Task: estimate the HSE06 (partly with r2SCAN force constants) + T-matrix and Boltzmann transport result for interstitial Au in 3C-SiC (space group F-43m) (charge +1, no free-carrier scattering) (remark: the same calculation in r2SCAN missed its lab check on dopants that give free carriers; the defect's scattering is probably a little low; from a small supercell, whose images affect the defect strongly).
Answer: lattice heat conductivity for 1 × 10¹⁷ defects per cubic centimetre at room temperature 536 W/(m K), κ_L at room temperature with 1 × 10¹⁸ defects/cm³ 502 W/(m K), lattice thermal conductivity at room temperature for a defect concentration of 1 × 10¹⁹ cm⁻³ 360 W/(m K) and 300 K lattice thermal conductivity at a defect density of 1E20 cm-3 132 W/(m K)